Relaxed structures from a DFT study of these cases:
- an O vacancy with added H near the interface of SiO2 on the polar faces of 4H-SiC
- an O vacancy near the interface of SiO2 on the polar faces of 4H-SiC

They can include metastable forms and reference structures, such as a clean host or a free molecule. Learned potentials proposed many of the starting structures, and made any amorphous part.

A periodic cell (C91H9O62Si120, charge -1), relaxed in r2SCAN:
282
Lattice="11.0972 0 0 -0.4268 11.089 0 -0.8096 0.6209 25.9901" pbc="T T T"
C 4.062 4.64 0.53
C 4.929 1.63 0.645
C 3.162 7.622 0.65
C 10.839 0.123 0.75
C 1.883 2.392 0.737
C 9.988 3.057 0.74
C 6.154 6.861 0.698
C 8.27 9.024 0.694
C 2.307 10.56 0.748
C 7.942 1.023 0.756
C 7.026 3.886 0.782
C 1.062 5.357 0.827
C 9.201 6.056 0.764
C 0.18 8.295 0.801
C 5.295 9.811 0.782
Si 3.621 2.902 1.226
Si 2.772 5.863 1.241
Si 0.598 3.623 1.309
Si 5.742 5.128 1.297
Si 7.871 7.304 1.328
Si 4.873 8.082 1.329
Si 1.887 8.819 1.343
Si 7.028 10.315 1.271
Si 1.449 0.673 1.357
Si 6.591 2.174 1.353
Si 8.741 4.327 1.363
Si -0.207 6.572 1.409
Si 9.98 9.504 1.359
Si 4.025 11.04 1.351
Si 9.626 1.38 1.47
C 1.467 0.676 3.247
C 6.59 2.156 3.242
C 3.62 2.902 3.161
C 0.618 3.619 3.228
C 5.736 5.117 3.204
C 2.787 5.858 3.179
C 7.88 7.322 3.226
C 4.884 8.076 3.222
C 1.905 8.812 3.235
C 7.033 10.312 3.194
C 4.033 11.038 3.237
C 9.601 1.397 3.318
C 8.739 4.362 3.253
C -0.222 6.585 3.285
C 9.999 9.53 3.25
Si 3.183 1.183 3.845
Si 5.31 3.394 3.84
Si 2.339 4.134 3.811
Si 7.449 5.598 3.845
Si 4.467 6.349 3.845
Si 6.598 8.572 3.829
Si 6.17 0.432 3.854
Si 0.21 1.912 3.895
Si 8.302 2.642 3.877
Si 10.45 4.853 3.871
Si 1.499 7.075 3.851
Si 9.586 7.808 3.876
Si 3.609 9.309 3.86
Si 0.617 10.035 3.868
Si 8.728 10.76 3.884
C 5.315 3.388 5.748
C 2.345 4.129 5.734
C 7.449 5.601 5.747
C 4.468 6.351 5.748
C 6.595 8.57 5.737
C 6.172 0.421 5.754
C 3.186 1.177 5.756
C 0.204 1.906 5.783
C 8.3 2.638 5.767
C 10.448 4.855 5.764
C 1.497 7.08 5.753
C 9.587 7.815 5.769
C 3.612 9.308 5.762
C 0.624 10.037 5.771
C 8.727 10.762 5.774
Si 1.483 0.676 6.393
Si 9.583 1.403 6.376
Si 6.59 2.143 6.372
Si 3.614 2.898 6.381
Si 0.642 3.635 6.373
Si 8.734 4.366 6.365
Si 5.739 5.117 6.364
Si 2.768 5.849 6.378
Si -0.214 6.584 6.365
Si 7.87 7.333 6.359
Si 4.892 8.074 6.374
Si 1.91 8.805 6.385
Si 10.012 9.538 6.391
Si 7.02 10.283 6.389
Si 4.039 11.031 6.385
C -0.209 6.588 8.249
C 7.867 7.338 8.242
C 1.483 0.678 8.291
C 9.582 1.398 8.257
C 6.587 2.133 8.262
C 3.618 2.892 8.288
C 0.648 3.634 8.26
C 8.736 4.363 8.252
C 5.734 5.117 8.252
C 2.764 5.848 8.284
C 4.892 8.073 8.274
C 1.911 8.805 8.282
C 10.016 9.543 8.283
C 7.019 10.287 8.288
C 4.039 11.028 8.289
Si 6.999 3.864 8.841
Si 9.167 6.12 8.829
Si 7.88 0.924 8.915
Si 4.888 1.659 8.938
Si 1.914 2.408 8.924
Si 10.044 3.113 8.851
Si 4.039 4.615 8.919
Si 1.057 5.353 8.91
Si 6.17 6.838 8.892
Si 3.193 7.573 8.917
Si 0.202 8.307 8.901
Si 8.301 9.052 8.904
Si 5.314 9.792 8.923
Si 2.335 10.53 8.915
Si -0.66 11.273 8.907
C 10.056 3.1 10.718
C 6.991 3.853 10.696
C 9.167 6.125 10.682
C 7.884 0.928 10.832
C 1.912 2.415 10.836
C 4.043 4.615 10.831
C 1.056 5.349 10.826
C 6.171 6.836 10.793
C 3.197 7.574 10.829
C 0.198 8.302 10.797
C 8.301 9.051 10.804
C 5.315 9.791 10.832
C 2.331 10.53 10.808
C -0.663 11.28 10.805
C 4.885 1.657 10.873
Si 8.737 4.36 11.112
Si 1.477 0.681 11.416
Si 5.776 5.098 11.397
Si -0.253 6.567 11.404
Si 7.887 7.305 11.396
Si 1.901 8.806 11.426
Si 10.018 9.549 11.404
Si 7.026 10.285 11.447
Si 9.592 1.431 11.459
Si 6.611 2.169 11.458
Si 3.606 2.907 11.505
Si 0.609 3.627 11.462
Si 2.769 5.85 11.462
Si 4.906 8.066 11.47
Si 4.026 11.004 11.483
C 8.744 4.343 12.838
C 1.481 0.682 13.276
C 5.82 5.084 13.28
C -0.28 6.539 13.309
C 7.906 7.275 13.295
C 1.883 8.802 13.304
C 10.021 9.564 13.277
C 7.026 10.284 13.339
C 9.589 1.456 13.445
C 6.624 2.179 13.395
C 0.57 3.631 13.421
C 2.788 5.864 13.371
C 4.924 8.059 13.416
C 4.023 10.985 13.407
C 3.588 2.925 13.473
Si 7.641 5.443 13.811
Si 8.36 2.883 13.896
Si 10.2 4.798 13.865
Si 4.56 6.303 13.935
Si 1.425 7.078 13.908
Si 9.601 7.82 13.859
Si 0.623 10.05 13.898
Si 8.734 10.781 13.945
Si 6.172 0.43 13.973
Si 3.168 1.151 13.973
Si 0.232 1.879 14.006
Si 5.353 3.416 13.974
Si 6.667 8.53 13.975
Si 3.562 9.221 14.043
Si 2.253 4.2 14.054
C 8.724 4.412 15.163
H 1.263 7.153 15.355
O 9.544 7.949 15.491
O 0.675 10.217 15.546
O 6.048 0.423 15.589
O 2.964 1.03 15.606
O 5.518 3.628 15.607
O 4.802 6.168 15.565
O 6.993 8.565 15.61
O 8.738 10.52 15.579
O 0.439 1.666 15.668
O 2.002 4.483 15.672
O 3.338 8.948 15.663
Si 8.491 9.008 16.148
Si 1.538 0.549 16.238
H 8.703 4.453 16.249
Si 5.197 4.919 16.534
H 10.402 1.754 17.105
Si 2.409 5.135 17.11
O 2.454 6.752 17.099
Si 3.091 8.248 17.123
Si 6.221 0.735 17.151
O 7.444 1.777 17.301
O 3.89 4.572 17.419
O 6.287 5.287 17.661
O 8.762 8.945 17.714
O 4.884 1.434 17.76
O 4.552 8.175 17.798
O 1.23 11.504 17.838
O 10.003 1.501 17.948
O 6.094 10.393 17.865
O 2.098 9.107 18.07
O 1.511 4.589 18.335
Si 8.596 2.13 18.384
O 8.718 3.751 18.517
Si 5.593 9.06 18.649
O 8.959 6.456 18.689
Si 8.407 7.964 18.948
Si 1.48 10.322 18.953
O 6.793 8.056 19.055
Si 4.57 2.208 19.157
O 3.017 2.623 19.288
Si 5.904 5.028 19.26
O 5.525 3.466 19.397
Si 8.72 5.055 19.488
Si 1.892 3.711 19.665
H 4.844 5.909 19.738
O 0.068 10.008 19.655
O 8.135 1.407 19.756
O 4.864 9.555 19.987
O 7.247 5.223 20.14
O 0.54 2.963 20.152
O 2.513 10.666 20.172
O 4.972 1.159 20.308
O 9.081 8.546 20.277
O 9.828 4.828 20.629
Si 4.062 10.759 20.687
Si -0.989 9.661 20.836
O 2.413 4.67 20.891
Si 8.654 1.124 21.261
Si -0.502 3.545 21.268
O 9.233 10.943 21.293
O 9.526 2.426 21.677
O 0.948 6.644 21.811
O -0.198 9.021 22.089
O 7.338 0.9 22.191
Si 1.605 5.219 22.209
O 4.51 10.654 22.237
O 0.434 4.103 22.474
Si 0.057 7.586 22.802
O 9.738 6.878 23.129
Si 5.617 11.521 23.074
O 2.481 5.49 23.545
O 5.217 1.594 23.796
O 8.324 4.419 24.02
O 1.037 7.823 24.108
O 4.067 3.696 24.237
O 9.658 2.058 24.292
Si 9.528 5.688 24.342
O 5.046 5.986 24.309
O 3.869 8.151 24.282
O 6.625 8.262 24.266
O 2.271 10.047 24.31
O 8.69 10.393 24.327
O 6.148 10.665 24.319
O -0.034 11.32 24.318
O 2.65 1.531 24.352
Si 3.652 5.175 24.63
Si 4.078 2.196 24.748
Si 5.284 7.51 24.818
Si 2.358 8.501 24.777
Si 7.306 9.666 24.831
Si 1.467 11.302 24.892
Si 9.587 11.674 24.872
Si 8.657 3.162 24.986
O 8.556 6.746 25.323
O 7.367 2.109 25.352
H 1.003 3.018 25.628
H 6.249 4.501 25.677
H 0.119 5.918 25.701
H -0.651 8.86 25.696
H 4.453 10.435 25.679

A periodic cell (C91H9O62Si120, net moment 1 μB), relaxed in r2SCAN:
282
Lattice="11.0972 0 0 -0.4268 11.089 0 -0.8096 0.6209 25.9901" pbc="T T T"
C 0.47 5.181 0.121
C 4.083 4.648 0.524
C 4.919 1.638 0.641
C 3.205 7.675 0.65
C 7.927 1.016 0.743
C 1.879 2.406 0.7
C 6.153 6.874 0.702
C 8.27 9.026 0.703
C 2.311 10.574 0.746
C 10.844 0.104 0.754
C 9.936 2.992 0.788
C 7.017 3.88 0.789
C 9.089 6.058 0.839
C 0.192 8.284 0.758
C 5.306 9.828 0.792
Si 3.616 2.913 1.225
Si 0.538 3.606 1.187
Si 5.752 5.14 1.309
Si 2.928 5.937 1.307
Si -0.243 6.546 1.279
Si 1.893 8.831 1.337
Si 7.028 10.319 1.28
Si 1.451 0.681 1.358
Si 6.58 2.168 1.354
Si 8.705 4.299 1.42
Si 7.83 7.332 1.375
Si 4.898 8.107 1.352
Si 9.987 9.489 1.365
Si 4.028 11.05 1.358
Si 9.601 1.333 1.497
C 3.623 2.91 3.15
C 0.63 3.658 3.137
C 1.473 0.687 3.237
C 6.592 2.154 3.24
C 5.746 5.122 3.208
C 2.815 5.874 3.2
C -0.196 6.557 3.187
C 7.88 7.328 3.248
C 4.899 8.087 3.233
C 1.91 8.817 3.222
C 10.011 9.522 3.245
C 7.042 10.318 3.198
C 4.037 11.044 3.238
C 9.603 1.387 3.327
C 8.736 4.348 3.279
Si 3.189 1.191 3.845
Si 5.315 3.397 3.843
Si 2.343 4.142 3.791
Si 10.46 4.853 3.845
Si 1.502 7.079 3.829
Si 6.175 0.434 3.863
Si 0.219 1.932 3.864
Si 8.3 2.63 3.895
Si 7.452 5.597 3.865
Si 4.493 6.361 3.866
Si 9.607 7.795 3.85
Si 6.607 8.585 3.854
Si 3.615 9.315 3.866
Si 0.625 10.04 3.866
Si 8.738 10.751 3.898
C 5.321 3.391 5.745
C 2.349 4.133 5.713
C 10.46 4.858 5.739
C 1.5 7.083 5.731
C 9.606 7.806 5.746
C 6.606 8.576 5.748
C 6.179 0.423 5.756
C 3.194 1.182 5.75
C 0.213 1.921 5.757
C 8.304 2.634 5.772
C 7.457 5.601 5.753
C 4.483 6.357 5.757
C 3.618 9.31 5.761
C 0.632 10.043 5.762
C 8.738 10.759 5.777
Si 1.489 0.685 6.386
Si 9.595 1.405 6.375
Si 6.593 2.144 6.381
Si 3.619 2.903 6.379
Si 0.651 3.642 6.367
Si 8.745 4.366 6.365
Si 5.747 5.118 6.375
Si 2.775 5.854 6.371
Si -0.202 6.581 6.361
Si 7.884 7.334 6.36
Si 4.901 8.08 6.386
Si 1.915 8.807 6.382
Si 10.025 9.534 6.389
Si 7.028 10.287 6.401
Si 4.045 11.034 6.39
C 8.747 4.364 8.246
C -0.201 6.587 8.241
C 7.878 7.341 8.239
C 1.488 0.681 8.282
C 9.593 1.4 8.252
C 6.592 2.135 8.264
C 3.623 2.895 8.282
C 0.655 3.637 8.251
C 5.742 5.118 8.255
C 2.77 5.85 8.275
C 4.899 8.077 8.278
C 1.917 8.805 8.276
C 10.024 9.54 8.277
C 7.027 10.29 8.292
C 4.044 11.031 8.288
Si 7.008 3.865 8.844
Si 9.176 6.12 8.83
Si 7.888 0.927 8.918
Si 4.892 1.662 8.942
Si 1.92 2.41 8.922
Si 10.053 3.114 8.851
Si 4.044 4.617 8.92
Si 1.065 5.354 8.909
Si 6.178 6.84 8.895
Si 3.199 7.574 8.919
Si 0.209 8.306 8.901
Si 8.309 9.054 8.907
Si 5.32 9.796 8.93
Si 2.34 10.532 8.914
Si -0.652 11.273 8.905
C 10.063 3.102 10.715
C 6.998 3.855 10.696
C 9.173 6.125 10.681
C 7.891 0.93 10.831
C 1.918 2.416 10.833
C 4.048 4.616 10.831
C 1.062 5.349 10.823
C 6.178 6.837 10.794
C 3.203 7.574 10.828
C 0.204 8.301 10.794
C 8.307 9.052 10.804
C 5.32 9.793 10.836
C 2.336 10.531 10.806
C -0.657 11.28 10.801
C 4.89 1.658 10.873
Si 8.745 4.361 11.113
Si 1.482 0.682 11.418
Si 5.782 5.099 11.399
Si -0.246 6.567 11.405
Si 7.894 7.306 11.399
Si 1.906 8.806 11.427
Si 10.024 9.549 11.405
Si 9.599 1.432 11.46
Si 6.617 2.17 11.459
Si 3.61 2.907 11.508
Si 0.615 3.628 11.464
Si 2.774 5.85 11.464
Si 4.912 8.067 11.474
Si 7.032 10.287 11.451
Si 4.03 11.006 11.489
C 8.75 4.344 12.838
C 1.486 0.682 13.278
C 5.825 5.085 13.282
C -0.275 6.539 13.309
C 7.911 7.276 13.297
C 1.888 8.802 13.303
C 10.026 9.564 13.276
C 7.03 10.285 13.343
C 9.595 1.457 13.443
C 6.63 2.181 13.394
C 0.575 3.63 13.422
C 2.792 5.863 13.373
C 4.928 8.059 13.42
C 4.027 10.986 13.414
C 3.591 2.924 13.476
Si 7.646 5.443 13.813
Si 8.366 2.884 13.896
Si 10.206 4.798 13.866
Si 4.564 6.302 13.938
Si 1.43 7.078 13.91
Si 9.607 7.82 13.861
Si 0.627 10.049 13.899
Si 8.739 10.782 13.946
Si 6.177 0.433 13.978
Si 3.17 1.15 13.982
Si 0.235 1.877 14.009
Si 5.357 3.416 13.975
Si 6.672 8.531 13.98
Si 3.564 9.22 14.047
Si 2.256 4.199 14.058
C 8.729 4.412 15.164
H 1.268 7.152 15.357
O 9.551 7.952 15.494
O 0.677 10.211 15.548
O 6.06 0.444 15.595
O 2.961 1.025 15.616
O 5.522 3.623 15.609
O 4.801 6.163 15.57
O 7.001 8.568 15.614
O 8.746 10.524 15.58
O 0.437 1.659 15.673
O 2.002 4.479 15.678
O 3.331 8.945 15.667
Si 8.5 9.012 16.149
Si 1.534 0.54 16.245
H 8.709 4.452 16.251
Si 5.196 4.912 16.536
H 10.395 1.747 17.095
Si 2.409 5.129 17.115
O 2.453 6.745 17.108
Si 3.085 8.243 17.125
Si 6.222 0.749 17.159
O 7.444 1.791 17.332
O 3.89 4.563 17.425
O 6.287 5.278 17.667
O 8.774 8.954 17.717
O 4.883 1.445 17.769
O 4.548 8.178 17.797
O 6.091 10.403 17.869
O 1.211 11.484 17.85
O 10.014 1.518 17.955
O 2.092 9.093 18.085
Si 8.608 2.14 18.4
O 1.514 4.584 18.351
O 8.734 3.76 18.552
Si 5.591 9.064 18.64
O 8.964 6.47 18.712
Si 8.403 7.977 18.948
O 6.79 8.057 19.044
Si 1.482 10.309 18.967
Si 4.564 2.212 19.168
O 3.003 2.608 19.312
Si 5.892 5.035 19.263
O 5.504 3.478 19.424
Si 8.711 5.071 19.507
Si 1.887 3.708 19.678
H 4.836 5.927 19.733
O 0.091 9.98 19.719
O 8.166 1.417 19.781
O 4.872 9.553 19.988
O 0.528 3.001 20.21
O 7.233 5.234 20.151
O 2.522 10.664 20.18
O 4.979 1.162 20.317
O 9.05 8.568 20.292
O 9.802 4.868 20.678
Si 4.073 10.758 20.684
O 2.425 4.661 20.91
Si 10.091 9.658 20.865
Si 8.671 1.143 21.287
Si -0.519 3.59 21.314
O 9.257 10.963 21.338
O 9.521 2.457 21.727
O 1 6.674 21.813
O 7.35 0.921 22.216
Si 1.631 5.23 22.211
O -0.293 8.97 22.155
O 4.53 10.648 22.236
O 0.409 4.18 22.53
Si 0.18 7.604 22.855
Si 5.618 11.527 23.074
O 10.032 6.743 23.449
O 2.488 5.497 23.565
O 5.198 1.589 23.797
O 8.827 4.424 24.128
O 1.172 7.891 24.107
O 4.109 3.717 24.243
O 6.651 8.288 24.244
O 9.706 2.005 24.311
O 5.073 6.005 24.307
O 3.945 8.197 24.274
O 2.375 10.121 24.328
O 8.706 10.357 24.332
O 6.155 10.693 24.337
O -0.008 11.254 24.322
O 2.617 1.592 24.353
Si 3.682 5.192 24.63
Si 4.071 2.212 24.745
Si 9.492 5.838 24.676
Si 5.331 7.524 24.822
Si 2.465 8.578 24.792
Si 7.3 9.684 24.84
Si 1.492 11.33 24.895
Si 9.619 11.615 24.883
Si 8.73 3.079 25.052
O 7.382 2.104 25.329
O 8.245 6.645 25.369
H 1.058 2.974 25.592
H 0.615 6.053 25.647
H 6.251 4.503 25.685
H -0.621 8.931 25.652
H 4.47 10.449 25.69

A periodic cell (C91H9O62Si120, charge +1), relaxed in r2SCAN:
282
Lattice="11.0972 0 0 -0.4268 11.089 0 -0.8096 0.6209 25.9901" pbc="T T T"
C 0.639 5.242 0.291
C 4.057 4.646 0.504
C 4.922 1.64 0.64
C 3.187 7.66 0.627
C 7.94 1.028 0.73
C 1.882 2.396 0.712
C 6.161 6.871 0.7
C 8.274 9.03 0.702
C 2.315 10.575 0.745
C 10.846 0.109 0.755
C 9.959 3.01 0.802
C 7.019 3.882 0.773
C 0.189 8.297 0.77
C 5.302 9.829 0.779
C 9.122 6.061 0.851
Si 3.617 2.893 1.234
Si 0.557 3.583 1.246
Si 6.584 2.168 1.349
Si 5.767 5.139 1.307
Si 2.979 5.948 1.253
Si -0.251 6.59 1.348
Si 4.913 8.112 1.35
Si 1.887 8.845 1.341
Si 7.032 10.322 1.274
Si 1.45 0.672 1.367
Si 8.711 4.302 1.423
Si 7.842 7.338 1.376
Si 9.981 9.502 1.374
Si 4.028 11.052 1.361
Si 9.607 1.338 1.503
C 3.619 2.905 3.148
C 2.755 5.857 3.107
C 1.467 0.683 3.241
C 6.59 2.153 3.231
C 0.62 3.646 3.162
C 5.733 5.118 3.195
C -0.209 6.568 3.22
C 7.873 7.327 3.244
C 4.886 8.083 3.221
C 1.905 8.819 3.219
C 10.002 9.524 3.249
C 7.035 10.317 3.191
C 4.034 11.043 3.235
C 9.596 1.385 3.329
C 8.727 4.35 3.276
Si 5.31 3.388 3.844
Si 2.332 4.121 3.794
Si 4.477 6.357 3.839
Si 1.485 7.093 3.835
Si 6.17 0.433 3.865
Si 3.183 1.183 3.853
Si 0.208 1.919 3.883
Si 8.294 2.628 3.9
Si 10.448 4.851 3.862
Si 7.444 5.599 3.868
Si 9.59 7.805 3.871
Si 6.6 8.584 3.854
Si 3.607 9.319 3.868
Si 0.615 10.041 3.875
Si 8.728 10.751 3.905
C 3.185 1.179 5.749
C 5.312 3.386 5.738
C 2.34 4.133 5.704
C 10.447 4.856 5.743
C 7.442 5.6 5.748
C 4.454 6.349 5.725
C 1.493 7.08 5.725
C 6.592 8.572 5.742
C 6.17 0.421 5.752
C 0.203 1.915 5.764
C 8.295 2.633 5.771
C 9.593 7.807 5.753
C 3.608 9.31 5.755
C 0.623 10.039 5.763
C 8.727 10.757 5.777
Si 1.48 0.681 6.396
Si 9.583 1.401 6.383
Si 6.586 2.141 6.384
Si 3.611 2.899 6.382
Si 0.639 3.638 6.372
Si 8.732 4.364 6.371
Si 5.732 5.113 6.368
Si 2.759 5.849 6.375
Si -0.214 6.58 6.367
Si 7.87 7.332 6.367
Si 4.886 8.077 6.379
Si 1.907 8.806 6.387
Si 10.014 9.534 6.398
Si 7.018 10.285 6.405
Si 4.037 11.033 6.394
C 0.647 3.635 8.249
C 8.736 4.364 8.244
C 5.728 5.118 8.244
C -0.209 6.586 8.239
C 7.867 7.339 8.237
C 1.479 0.678 8.283
C 9.582 1.397 8.253
C 6.582 2.133 8.261
C 3.613 2.893 8.278
C 2.76 5.847 8.27
C 4.888 8.07 8.266
C 1.908 8.802 8.273
C 10.014 9.539 8.278
C 7.016 10.287 8.289
C 4.035 11.028 8.285
Si 6.996 3.864 8.843
Si 9.166 6.119 8.832
Si 7.878 0.925 8.921
Si 4.883 1.659 8.944
Si 1.91 2.408 8.926
Si 10.043 3.112 8.854
Si 4.034 4.614 8.921
Si 1.054 5.351 8.913
Si 6.168 6.838 8.895
Si 3.189 7.571 8.92
Si 0.2 8.305 8.905
Si 8.3 9.052 8.911
Si 5.31 9.791 8.93
Si 2.331 10.53 8.917
Si -0.662 11.271 8.911
C 10.054 3.1 10.713
C 6.988 3.854 10.691
C 9.165 6.124 10.678
C 7.881 0.928 10.829
C 1.909 2.414 10.831
C 4.039 4.614 10.826
C 1.054 5.347 10.821
C 6.168 6.835 10.789
C 3.194 7.572 10.823
C 0.196 8.299 10.793
C 8.298 9.05 10.802
C 5.311 9.789 10.831
C 2.328 10.529 10.804
C -0.666 11.279 10.801
C 4.881 1.656 10.87
Si 8.735 4.359 11.114
Si 1.474 0.68 11.419
Si 5.773 5.097 11.399
Si -0.255 6.565 11.407
Si 7.884 7.304 11.4
Si 1.898 8.804 11.428
Si 10.016 9.547 11.407
Si 9.59 1.43 11.463
Si 6.608 2.169 11.459
Si 3.602 2.905 11.509
Si 0.606 3.626 11.466
Si 2.766 5.848 11.464
Si 4.903 8.065 11.475
Si 7.023 10.284 11.452
Si 4.022 11.003 11.489
C 8.741 4.342 12.837
C 1.478 0.68 13.276
C 5.816 5.083 13.279
C -0.283 6.537 13.308
C 7.902 7.274 13.295
C 1.88 8.799 13.302
C 10.018 9.562 13.275
C 7.023 10.283 13.34
C 9.587 1.455 13.44
C 6.621 2.179 13.39
C 0.567 3.628 13.419
C 2.785 5.861 13.37
C 4.921 8.057 13.417
C 4.02 10.984 13.411
C 3.584 2.922 13.472
Si 7.638 5.441 13.812
Si 8.357 2.882 13.895
Si 10.197 4.796 13.866
Si 4.556 6.3 13.938
Si 1.422 7.076 13.909
Si 9.598 7.818 13.862
Si 0.619 10.047 13.899
Si 8.731 10.78 13.945
Si 6.17 0.431 13.976
Si 3.164 1.148 13.979
Si 0.228 1.875 14.008
Si 5.35 3.414 13.974
Si 6.665 8.53 13.98
Si 3.557 9.218 14.046
Si 2.249 4.197 14.055
C 8.72 4.41 15.163
H 1.261 7.15 15.356
O 9.542 7.95 15.493
O 0.671 10.21 15.546
O 6.059 0.442 15.592
O 2.956 1.025 15.612
O 5.515 3.622 15.606
O 4.794 6.161 15.568
O 6.993 8.568 15.613
O 8.738 10.524 15.578
O 0.43 1.658 15.669
O 1.996 4.477 15.674
O 3.326 8.942 15.664
Si 8.493 9.012 16.148
Si 1.529 0.54 16.242
H 8.699 4.451 16.249
Si 5.19 4.91 16.535
H 10.4 1.743 17.104
Si 2.404 5.128 17.11
O 2.445 6.743 17.106
Si 3.081 8.241 17.123
Si 6.223 0.746 17.156
O 7.444 1.788 17.333
O 3.884 4.562 17.424
O 6.282 5.275 17.665
O 8.769 8.957 17.717
O 4.883 1.444 17.765
O 4.544 8.175 17.795
O 1.209 11.488 17.846
O 6.089 10.401 17.868
O 10.016 1.515 17.962
O 2.09 9.094 18.082
O 1.507 4.578 18.343
Si 8.609 2.141 18.397
O 8.737 3.761 18.55
Si 5.588 9.06 18.637
O 8.963 6.473 18.714
Si 8.398 7.979 18.946
O 6.786 8.056 19.046
Si 1.481 10.312 18.959
Si 4.561 2.21 19.16
O 2.996 2.591 19.3
Si 5.887 5.037 19.26
O 5.491 3.482 19.427
Si 8.706 5.072 19.502
Si 1.885 3.694 19.661
H 4.835 5.934 19.732
O 0.088 9.986 19.71
O 8.167 1.425 19.786
O 4.871 9.55 19.988
O 7.229 5.23 20.148
O 0.525 2.999 20.208
O 2.518 10.663 20.178
O 4.979 1.163 20.314
O 9.045 8.574 20.293
O 9.797 4.873 20.679
Si 4.071 10.758 20.672
O 2.439 4.644 20.894
Si 10.088 9.666 20.851
Si 8.675 1.149 21.286
Si -0.522 3.594 21.306
O 9.261 10.969 21.346
O 9.52 2.464 21.741
O 1.044 6.687 21.781
O -0.283 8.976 22.142
O 7.356 0.923 22.226
Si 1.643 5.227 22.179
O 4.524 10.652 22.231
O 0.415 4.195 22.516
Si 0.24 7.626 22.819
Si 5.621 11.516 23.064
O -0.948 6.742 23.492
O 2.49 5.492 23.55
O 5.209 1.564 23.827
O 1.233 7.919 24.071
O 4.135 3.715 24.242
O 8.991 4.451 24.185
O 9.757 2.009 24.318
O 5.078 6.009 24.306
O 3.99 8.228 24.273
O 6.702 8.254 24.267
O 2.421 10.157 24.338
O 8.717 10.357 24.333
O 6.157 10.66 24.321
O 0.005 11.227 24.327
O 2.607 1.617 24.361
Si 3.69 5.188 24.595
Si 4.075 2.209 24.743
Si 9.631 5.865 24.726
Si 5.356 7.525 24.818
Si 2.506 8.609 24.762
Si 7.316 9.679 24.835
Si 1.501 11.343 24.894
Si 9.635 11.608 24.881
Si 8.793 3.084 25.063
O 7.429 2.12 25.321
O 8.383 6.675 25.391
H 1.044 2.979 25.604
H 6.258 4.499 25.67
H 0.743 6.078 25.699
H -0.633 8.915 25.664
H 4.474 10.457 25.677
